Crystal & System & Theory & Highest Hirshfeld spin population on one methyl ligand & Hirshfeld spin population on the tetrahydrofuran ligand \\
\hline
gaseous BMe3(thf)⁺ & doublet, cation of: trimethyl(tetrahydrofuran)boron & ωB97X-D3(BJ) & 0.73 & 0.05 \\